At the the study of adsorption in HSE06+D4 (starting from r2SCAN's structures) level, Zr5GeSb3(10-10) surface (P6_3/mcm) shows an O adsorption energy (HSE06+D4) of -2.41 eV.

According to the study of adsorption in HSE06+D4 (starting from r2SCAN's structures), the (001) surface of Ti4TaN4 (I4/m) has an O adsorption energy (HSE06+D4) of -2.09 eV.

At the the study of adsorption in HSE06+D4 (starting from r2SCAN's structures) level, HfWSi(112) surface (Pnma) shows an O adsorption energy (HSE06+D4) of -2.557 eV.

According to the study of adsorption in HSE06+D4 (starting from r2SCAN+rVV10's structures), MgHg2Se3(010) surface (Imm2) has an O adsorption energy (HSE06+D4) of 1.92 eV, a S adsorption energy (HSE06+D4) of 0.88 eV and an E_ads(O) − E_ads(S) (HSE06+D4) of 1.045 eV.

According to the study of adsorption in HSE06+D4 (starting from r2SCAN+rVV10's structures), the (001) surface of SrCaGe (Pnma) (remark: at this coverage) has an O adsorption energy (HSE06+D4) of -1.28 eV and an E_ads(O) − E_ads(S) (HSE06+D4) of 1.273 eV.

At the the study of adsorption in HSE06+D4 (starting from r2SCAN's structures) level, Ta2Ge(110) surface (I4/mmm) shows an O adsorption energy (HSE06+D4) of -2.206 eV.

According to the study of adsorption in HSE06+D4 (starting from r2SCAN+rVV10's structures), SnTe(100) surface (Pnma) has an O adsorption energy (HSE06+D4) of 1.90 eV, a S adsorption energy (HSE06+D4) of 0.82 eV and an E_ads(O) − E_ads(S) (HSE06+D4) of 1.073 eV.

At the the study of adsorption in HSE06+D4 (starting from r2SCAN+rVV10's structures) level, the (011) surface of SrAl2Te2Se2 (Cccm) shows an O adsorption energy (HSE06+D4) of 0.66 eV, a S adsorption energy (HSE06+D4) of -0.30 eV and an E_ads(O) − E_ads(S) (HSE06+D4) of 0.955 eV.

At the the study of adsorption in HSE06+D4 (starting from r2SCAN's structures) level, the (10-11) surface of AlB2-type TaB2 (P6/mmm) shows an O adsorption energy (HSE06+D4) of -1.40 eV.

According to the study of adsorption in HSE06+D4 (starting from r2SCAN+rVV10's structures), GaAl4Sb5(100) surface (Imm2) has an O adsorption energy (HSE06+D4) of 0.00 eV, a S adsorption energy (HSE06+D4) of -0.51 eV and an E_ads(O) − E_ads(S) (HSE06+D4) of 0.511 eV.

At the the study of adsorption in HSE06+D4 (starting from r2SCAN+rVV10's structures) level, AgCuHgSnTe4(101) surface (I-4) shows an O adsorption energy (HSE06+D4) of 1.56 eV.

At the the study of adsorption in HSE06+D4 (starting from r2SCAN's structures) level, rock-salt TiC(100) surface shows an O adsorption energy (HSE06+D4) of 0.152 eV.

According to the study of adsorption in HSE06+D4 (starting from r2SCAN's structures), orthorhombic MgSiN2(010) surface has an O adsorption energy (HSE06+D4) of 1.54 eV, a S adsorption energy (HSE06+D4) of -0.63 eV and an E_ads(O) − E_ads(S) (HSE06+D4) of 2.169 eV.

At the the study of adsorption in HSE06+D4 (starting from r2SCAN+rVV10's structures) level, Ag2HgGeTe3Se(010) surface (Cm) shows an O adsorption energy (HSE06+D4) of 1.37 eV, a S adsorption energy (HSE06+D4) of 0.20 eV and an E_ads(O) − E_ads(S) (HSE06+D4) of 1.169 eV.

According to the study of adsorption in HSE06+D4 (starting from r2SCAN's structures), AuP(121) surface (Imma) has an O adsorption energy (HSE06+D4) of 0.87 eV, a S adsorption energy (HSE06+D4) of -0.18 eV and an E_ads(O) − E_ads(S) (HSE06+D4) of 1.054 eV.

According to the study of adsorption in HSE06+D4 (starting from r2SCAN+rVV10's structures), PbSc2Se4(100) surface (Pnma) has an O adsorption energy (HSE06+D4) of 1.37 eV, a S adsorption energy (HSE06+D4) of 0.18 eV and an E_ads(O) − E_ads(S) (HSE06+D4) of 1.189 eV.

At the the study of adsorption in HSE06+D4 (starting from r2SCAN's structures) level, Nb3Tc(110) surface (Fm-3m) shows an O adsorption energy (HSE06+D4) of -2.325 eV.

According to the study of adsorption in HSE06+D4 (starting from r2SCAN's structures), the (015) surface of La2CuInSe5 (Pnma) has an O adsorption energy (HSE06+D4) of 0.83 eV, a S adsorption energy (HSE06+D4) of -0.36 eV and an E_ads(O) − E_ads(S) (HSE06+D4) of 1.194 eV.

According to the study of adsorption in HSE06+D4 (starting from r2SCAN's structures), CaIrIn(101) surface (Pnma) has an O adsorption energy (HSE06+D4) of -0.60 eV.

According to the study of adsorption in HSE06+D4 (starting from r2SCAN+rVV10's structures), Sc2Te3(001) surface (Fddd) has an O adsorption energy (HSE06+D4) of 0.17 eV, a S adsorption energy (HSE06+D4) of -0.35 eV and an E_ads(O) − E_ads(S) (HSE06+D4) of 0.517 eV.

At the the study of adsorption in HSE06+D4 (starting from r2SCAN+rVV10's structures) level, AgMg2InTe4(102) surface (I-42m) shows an O adsorption energy (HSE06+D4) of 0.91 eV, a S adsorption energy (HSE06+D4) of 0.07 eV and an E_ads(O) − E_ads(S) (HSE06+D4) of 0.841 eV.

At the the study of adsorption in HSE06+D4 (starting from r2SCAN's structures) level, Hf2AgN(010) surface (Cmcm) shows an O adsorption energy (HSE06+D4) of -2.23 eV, a S adsorption energy (HSE06+D4) of -3.25 eV and an E_ads(O) − E_ads(S) (HSE06+D4) of 1.015 eV.

At the the study of adsorption in HSE06+D4 (starting from r2SCAN's structures) level, the (103) surface of TiNiCu (I4mm) (remark: on one of two sides that nearly tie) shows an O adsorption energy (HSE06+D4) of -3.13 eV and an E_ads(N) − E_ads(O) (HSE06+D4) of 0.357 eV.

According to the study of adsorption in HSE06+D4 (starting from r2SCAN's structures), Pd7Se2(012) surface (P2_1/c) has an O adsorption energy (HSE06+D4) of 2.01 eV.